First-principles data

diamond cubic Si [Fd-3m], H–C defect pair (H_i–C_i), charge 0, spin 1/2, about C1 symmetry, nucleus: Si with 1 C at 1.89 Å and 3 Si at 2.32 to 2.43 Å, 3.15 Å from the atom with the most spin
functional: r2SCAN on HSE06 geometries
N↑ − N↓ in the atom's Voronoi cell: 0.017 electrons